DFT results

GGA-PBEsol gives ordered AlAs0.5Sb0.5 (space group P3m1, trigonal) (-3.6% biaxial strain in the (10-10) plane) a total energy per atom referenced to zero strain of 26.87 meV atom⁻¹ and an avg. in-plane stress (+ = tension) of -4.606 GPa.
PET-OMAD-S+D3(BJ) (machine-learned potential) gives InGaAl2N4 (space group R-3m) (-1% uniaxial strain along [0001]) a total energy per atom referenced to zero strain of 1.665 meV atom⁻¹ and an applied uniaxial stress (σ > 0 for tension) of -5.675 GPa.